Simulation summary

compound  symmetry  case  theory  E_vac − E_F [eV]
Pt3Ge2  Cmcm  (100) surface, ending in Pt3Ge2 over Pt3Ge2  DFT (r2SCAN)  4.93
Pt2AuZn4(110) slab  Cmmm, no. 65  outermost layer half a plane of Zn, subsurface Zn and Pt  DFT (r2SCAN)  4.45
ordered Hf0.25Zr0.75N(10-11) slab  R-3m, no. 166  outermost layer N, subsurface Zr and Hf  DFT (r2SCAN)  3.97
Y2FeCoSi2  P-4m2  (103) surface, ending in Si over Y (out of YFe), Co and Si  DFT (r2SCAN)  3.25